Calculated properties

| crystal | space group | system | functional | computed band gap [eV] |
|---|---|---|---|---|
| WMoRuNi | Pmm2 | - | AM05 | 0.00 |
| Zr3PtS6Se2 | P3m1 | -4.5% biaxial strain in the (0001) plane, other dimensions held | HSE06+D3 | 0.46 |
| Hf2InP | P63/mmc | ε_biax = +1.5% in the (0001) plane | AM05 | 0.00 |
| Li2CaPbCl6 | R3 | +1.5% uniaxial strain along [0001] | PBE0 | 6.00 |
| TiV2Cr | Fm-3m | - | HISS | 0.00 |
| In2Ni3As | R-3m | constrained to the Mg2Ni3As lattice | HSE06 | 0.00 |
| TaW4MoAs6 | P3m1 | -0.8% [0001] uniaxial strain | r²SCAN | 0.00 |
| MoPd4Ni3 | I4/mmm | under 6 GPa pressure | r²SCAN | 0.00 |